At the PBE0@PBE level, the (11-20) surface of YAlN2 [P3m1] (8.6 Å film) shows an IP of 5.02 eV.
According to LDA, the (100) lithium manganese phosphate surface [I-4, No. 82] (4.8 Å thick) has an IP of 4.82 eV.
At the PBE0@PBE level, the (001) surface of KF [Fm-3m] (8.1 Å film) shows an IP of 8.18 eV. Measurements on KF (Fm-3m) find an ionisation energy of 10.44 eV (photoelectric threshold).
According to LDA, a two-dimensional (2D) nanosheet of WSSe (remark: doubtful) has an IP of 5.47 eV.